aqueous cleavage of the Si-O bond of Si(OSiH3)F2-OSiH3 (a cluster model of SiO2) by water (helped by NH4⁺), 3 further explicit waters, etchant at 1 mol/L, associative path / ωB97M-V/C-PCM//B3LYP-D4 (remark: this method missed its lab check) / ΔG‡ at 25 °C (maximum rise in G from the reactants or any prior minimum) 60.5 kJ mol⁻¹ / common logarithm of the transition-state theory (TST) rate per bond per second in 1 molar etchant at 25 °C 2.2
Si(CH$_3$)$_3$–OH + H$_3$PO$_4$ (aqueous Si–O cleavage, low-k organosilicate cluster model), 3 further explicit waters, etchant at 1 mol/L, direct path with no adduct / LC-ωPBE-D3(BJ)/SMD//B3LYP-D4 (remark: this method missed its lab check; a structure keeps a stray imaginary mode) / ΔG‡ at 25 °C (maximum rise in G from the reactants or any prior minimum) 87.9 kJ mol⁻¹ / common logarithm of the transition-state theory (TST) rate per bond per second in 1 molar etchant at 25 °C -2.6
rupture of the Ge–H bond in Ge(GeH$_3$)(OH)$_2$-H (a cluster representing germanium) on reaction with HF$_2$⁻ in aqueous medium, 3 further explicit waters, etchant at 1 mol/L, associative path / PBE0-D3(BJ)/SMD//B3LYP-D4 (remark: this method missed its lab check; ωB97M-V's barriers for Ge and SiGe are far above those from measured etch rates) / ΔG‡ at 25 °C (maximum rise in G from the reactants or any prior minimum) 109.8 kJ mol⁻¹ / common logarithm of the transition-state theory (TST) rate per bond per second in 1 molar etchant at 25 °C -6.5
the aqueous cleavage of the Si-N bond of Si(OH)3-NH2 (a cluster model of silicon nitride) by water (helped by F⁻), 3 further explicit waters, etchant at 1 mol/L, associative path / DLPNO-CCSD(T)/CBS//B3LYP-D4 plus ωB97M-V/SMD solvation (remark: this method missed its lab check; a lower path may exist; ωB97M-V's Si-N barriers are far below those from measured etch rates) / ΔG‡ at 25 °C (maximum rise in G from the reactants or any prior minimum) 61.2 kJ mol⁻¹ / common logarithm of the transition-state theory (TST) rate per bond per second in 1 molar etchant at 25 °C 2.1
Si–C bond cleavage in the SiC or SiCO cluster model Si(CH$_2$SiH$_3$)$_2$F-CH$_2$SiH$_3$ by OH⁻ in aqueous solution, 3 further explicit waters, etchant at 1 mol/L, associative path / r²SCAN-D4/SMD//B3LYP-D4 (remark: this method missed its lab check) / ΔG‡ at 25 °C (maximum rise in G from the reactants or any prior minimum) 102.4 kJ mol⁻¹ / common logarithm of the transition-state theory (TST) rate per bond per second in 1 molar etchant at 25 °C -5.1
In–O bond cleavage in In(OH)F(H$_2$O)-OIn(OH)$_2$(H$_2$O) (a cluster model of In$_2$O$_3$) by H$_2$O$_2$ in aqueous solution with the reagent's O–O bond left intact, 3 further explicit waters, etchant at 1 mol/L, an alternative to the lowest path found, a path on which the metal first binds the new group / ωB97M-V/C-PCM//B3LYP-D4 (remark: this method missed its lab check; the metal has fewer neighbors than in many solids, so may react far more easily than its film; the metal may hold too few waters; ωB97M-V's barriers on metals are below measured ones; forms with a further bridge, which can be much lower, were left out) / ΔG‡ at 25 °C (maximum rise in G from the reactants or any prior minimum) 58.8 kJ mol⁻¹
aqueous-phase scission of the zirconium–oxygen bond in Zr(OH)$_3$-OZr(OH)$_3$ (a molecular model for ZrO$_2$) by the F⁻ ion, 3 further explicit waters, etchant at 1 mol/L, an alternative to the lowest path found, a path on which the metal first binds the new group / LC-ωPBE-D3(BJ)/SMD//B3LYP-D4 (remark: this method missed its lab check; the metal has fewer neighbors than in many solids, so may react far more easily than its film; the metal may hold too few waters; ωB97M-V's barriers on metals are below measured ones; forms with a further bridge, which can be much lower, were left out) / ΔG‡ at 25 °C (maximum rise in G from the reactants or any prior minimum) 50.6 kJ mol⁻¹
aqueous-phase scission of the indium–oxygen bond in In(OH)F(H$_2$O)-OIn(OH)$_2$(H$_2$O) (a molecular model for In$_2$O$_3$) by the F⁻ ion, 3 further explicit waters, etchant at 1 mol/L, a path on which the metal first binds the new group / ωB97M-V/C-PCM//B3LYP-D4 (remark: this method missed its lab check; rough, as its top isn't a saddle; the metal has fewer neighbors than in many solids, so may react far more easily than its film; the metal may hold too few waters; ωB97M-V's barriers on metals are below measured ones; forms with a further bridge, which can be much lower, were left out) / ΔG‡ at 25 °C (maximum rise in G from the reactants or any prior minimum) 47.2 kJ mol⁻¹ / common logarithm of the transition-state theory (TST) rate per bond per second in 1 molar etchant at 25 °C 4.5
aqueous cleavage of the Si-H bond of SiH(SiH3)2-H (a cluster model of silicon) by HF with HCl, 3 further explicit waters, etchant at 1 mol/L, its parts already together, direct path with no adduct / r²SCAN-D4/SMD//B3LYP-D4 (remark: this method missed its lab check) / ΔG‡ at 25 °C (maximum rise in G from the reactants or any prior minimum) 86.2 kJ mol⁻¹ / log10 of the Eyring rate constant per bond (s⁻¹) at 25 °C and 1 M preassociated etchant -2.3
the aqueous cleavage of the Si-Si bond of SiH-Si under the dimer of a nine-atom cage cut from Si(100) and capped with H (a cluster model of silicon) by HF, 3 further explicit waters, etchant at 1 mol/L, an alternative to the lowest path found, direct path with no adduct / PBE0-D3(BJ)/SMD//B3LYP-D4 (remark: this method missed its lab check) / ΔG‡ at 25 °C (maximum rise in G from the reactants or any prior minimum) 124.7 kJ mol⁻¹
Si(CH$_3$)$_2$F–OSiH$_3$ + H$_3$PO$_4$ (aqueous Si–O cleavage, low-k organosilicate cluster model), 3 further explicit waters, etchant at 1 mol/L, associative path / LC-ωPBE-D3(BJ)/SMD//B3LYP-D4 (remark: this method missed its lab check) / ΔG‡ at 25 °C (maximum rise in G from the reactants or any prior minimum) 86.0 kJ mol⁻¹ / common logarithm of the transition-state theory (TST) rate per bond per second in 1 molar etchant at 25 °C -2.3
Si–O bond cleavage in Si(OSiH$_3$)$_3$-OH (SiO$_2$ cluster model) by HF with HCl in aqueous solution, 3 further explicit waters, etchant at 1 mol/L, its parts already together, an alternative to the lowest path found, associative path / ωB97M-V/SMD//B3LYP-D4 (remark: this method missed its lab check) / ΔG‡ at 25 °C (maximum rise in G from the reactants or any prior minimum) 65.9 kJ mol⁻¹
aqueous cleavage of the Si-P bond of SiH2(OH)-PH2 (a cluster model of phosphorus-doped silicon) by F⁻, 3 further explicit waters, etchant at 1 mol/L, associative path / r²SCAN-D4/SMD//B3LYP-D4 (remark: this method missed its lab check) / ΔG‡ at 25 °C (maximum rise in G from the reactants or any prior minimum) 39.1 kJ mol⁻¹ / common logarithm of the transition-state theory (TST) rate per bond per second in 1 molar etchant at 25 °C 5.9
aqueous cleavage of the Si-O bond of Si(OH)3-OH by HF with HCl, 3 further explicit waters, etchant at 1 mol/L, its parts already together, associative path / DLPNO-CCSD(T)/CBS//B3LYP-D4 plus ωB97M-V/SMD solvation (remark: this method missed its lab check) / ΔG‡ at 25 °C (maximum rise in G from the reactants or any prior minimum) 59.9 kJ mol⁻¹ / log10 of the Eyring rate constant per bond (s⁻¹) at 25 °C and 1 M preassociated etchant 2.3
silicon nitride wet-etch step in which aqueous H$_3$O⁺ breaks the Si-N bond of the model cluster Si(NH$_2$)(OH)$_2$-NHSiH$_3$ by acid hydrolysis, 3 further explicit waters, etchant at 1 mol/L, associative path / LC-ωPBE-D3(BJ)/SMD//B3LYP-D4 (remark: this method missed its lab check; ωB97M-V's Si-N barriers are far below those from measured etch rates) / ΔG‡ at 25 °C (maximum rise in G from the reactants or any prior minimum) 19.4 kJ mol⁻¹ / common logarithm of the transition-state theory (TST) rate per bond per second in 1 molar etchant at 25 °C 9.4
cleavage of the Ge–O bond by H$_3$PO$_4$ in water for the GeF$_3$-OGe(OH)$_3$ cluster model of GeO$_2$, 3 further explicit waters, etchant at 1 mol/L, an alternative to the lowest path found, associative path / r²SCAN-D4/SMD//B3LYP-D4 (remark: this method missed its lab check; rough, as a constrained structure stands in for a saddle) / ΔG‡ at 25 °C (maximum rise in G from the reactants or any prior minimum) 47.6 kJ mol⁻¹
the aqueous cleavage of the Si-N bond of Si(NHSiH3)(OSiH3)(OH)-NHSiH3 (a cluster model of silicon oxynitride) by H3PO4, 3 further explicit waters, etchant at 1 mol/L, an alternative to the lowest path found, associative path / PBE0-D3(BJ)/SMD//B3LYP-D4 (remark: this method missed its lab check; ωB97M-V's Si-N barriers are far below those from measured etch rates) / ΔG‡ at 25 °C (maximum rise in G from the reactants or any prior minimum) 47.7 kJ mol⁻¹
cleavage of the Ga–As bond by H$_3$PO$_4$ in water for the Ga(OH)$_2$(H$_2$O)-AsH$_2$ cluster model of GaAs, 2 further explicit waters, etchant at 1 mol/L, a path on which the metal first binds the new group / PBE0-D3(BJ)/SMD//B3LYP-D4 (remark: this method missed its lab check; the metal has fewer neighbors than in many solids, so may react far more easily than its film; the metal may hold too few waters; ωB97M-V's barriers on metals are below measured ones) / ΔG‡ at 25 °C (maximum rise in G from the reactants or any prior minimum) 57.7 kJ mol⁻¹ / common logarithm of the transition-state theory (TST) rate per bond per second in 1 molar etchant at 25 °C 2.7
the aqueous cleavage of the B-O bond of B(OH)F-OSi(OH)3 (a cluster model of borosilicate glass) by OH⁻, 3 further explicit waters, etchant at 1 mol/L, associative path / LC-ωPBE-D3(BJ)/SMD//B3LYP-D4 (remark: this method missed its lab check) / ΔG‡ at 25 °C (maximum rise in G from the reactants or any prior minimum) 69.0 kJ mol⁻¹ / common logarithm of the transition-state theory (TST) rate per bond per second in 1 molar etchant at 25 °C 0.7
oxidation of the Ge–Si bond in the SiGe cluster model GeH(SiH$_3$)F-SiH$_3$ by H$_2$O$_2$ in aqueous solution, 3 further explicit waters, etchant at 1 mol/L, an alternative to the lowest path found, multistep oxidation / LC-ωPBE-D3(BJ)/SMD//B3LYP-D4 (remark: this method missed its lab check; ωB97M-V's barriers for Ge and SiGe are far above those from measured etch rates) / ΔG‡ at 25 °C (maximum rise in G from the reactants or any prior minimum) 121.0 kJ mol⁻¹
silicon–nitrogen bond rupture in a cluster model of polysilazane or hydrogen-rich nitride, SiH$_3$-NHSiH$_3$, through acid hydrolysis with the H$_3$O⁺ ion in aqueous media, 3 further explicit waters, etchant at 1 mol/L, associative path / ωB97M-V/C-PCM//B3LYP-D4 (remark: this method missed its lab check; rough, as its top isn't a saddle; ωB97M-V's Si-N barriers are far below those from measured etch rates) / ΔG‡ at 25 °C (maximum rise in G from the reactants or any prior minimum) 32.0 kJ mol⁻¹ / common logarithm of the transition-state theory (TST) rate per bond per second in 1 molar etchant at 25 °C 7.2
aqueous cleavage of the Ge-Ge bond of Ge(GeH3)(OH)2-GeH3 (a cluster model of germanium) by water (helped by ethylenediamine), 3 further explicit waters, etchant at 1 mol/L, associative path / PBE0-D3(BJ)/SMD//B3LYP-D4 (remark: this method missed its lab check; ωB97M-V's barriers for Ge and SiGe are far above those from measured etch rates) / ΔG‡ at 25 °C (maximum rise in G from the reactants or any prior minimum) 83.2 kJ mol⁻¹ / common logarithm of the transition-state theory (TST) rate per bond per second in 1 molar etchant at 25 °C -1.8
Si-N bond scission by aqueous HF in Si(NHSiH$_3$)$_2$(NH$_2$)-NH$_2$ (a model cluster for Si3N4), 3 further explicit waters, etchant at 1 mol/L, associative path / r²SCAN-D4/SMD//B3LYP-D4 (remark: this method missed its lab check; ωB97M-V's Si-N barriers are far below those from measured etch rates) / ΔG‡ at 25 °C (maximum rise in G from the reactants or any prior minimum) 24.4 kJ mol⁻¹ / common logarithm of the transition-state theory (TST) rate per bond per second in 1 molar etchant at 25 °C 8.5
splitting of Si(OH)F$_2$-OSiH$_3$ (model cluster for SiO$_2$) at its Si–O bond by the HF$_2$⁻ anion together with the NH$_4$⁺ cation in aqueous medium, 3 further explicit waters, etchant at 1 mol/L, its parts already together, associative path / LC-ωPBE-D3(BJ)/SMD//B3LYP-D4 (remark: this method missed its lab check) / ΔG‡ at 25 °C (maximum rise in G from the reactants or any prior minimum) 43.6 kJ mol⁻¹ / log10 of the Eyring rate constant per bond (s⁻¹) at 25 °C and 1 M preassociated etchant 5.1